Calculated properties

(101)-oriented alpha-cristobalite SiO2 with 4.9 Q3 Si-OH surface sites per nm², band of the rock of CH3 bonded to Si (the highest in wavenumber of 3 such; 2 modes per cell) at the reacting site after the step O-H* + SiMe3(OEt) → O-SiMe2(OEt)* + CH4, slab model with a cell area of 1.6 nm²
functional: r²SCAN+rVV10
remark: such values missed their lab check in r2SCAN+rVV10; the product may have lower forms
harmonic wave number of the lowest-energy mode in the band: 836 cm-1
harmonic frequency ω of the band's highest-frequency mode: 865 cm-1
harmonic frequency (E ⊥ surface): 850 cm-1
harmonic wavenumber for an electric field parallel to the surface: 837 cm-1